Simulation summary

Crystal  Space group  Case  Theory  Remark  Result
3C-SiC  F-43m, #216  H interstitial, 3C polytype, charge 0, spin 1/2, about Cs symmetry, nucleus: C with 4 Si at 1.89 Å, 6.11 Å from the atom with the most spin, mean of 3 alike  DD-PBE0 on HSE06 geometries  this charge is never the stable one; the cell is far too small for this state  A_iso(¹³C) 12.8 MHz; ¹³C anisotropic hyperfine parameter b (A∥ = a + 2b) 0.02 MHz; ∫(ρ↑ − ρ↓) dV over the atom's Voronoi cell 0.002 electrons
diamond (C)  -  substitutional F, charge 0, spin 3/2, about C3v symmetry, nucleus: C with 4 C at 1.53 to 1.55 Å, 2.32 Å from the atom with the most spin, mean of 6 alike  HSE06  a state with opposed spins is lower; not HSE06's ground state  A_iso(¹³C) 13.1 MHz; ¹³C anisotropic hyperfine parameter b (A∥ = a + 2b) 1.49 MHz; ∫(ρ↑ − ρ↓) dV over the atom's Voronoi cell 0.036 electrons; atomic s spin population ρ_s (PAW sphere) 0.006 electrons; integrated p spin density inside the atomic PAW sphere 0.020 electrons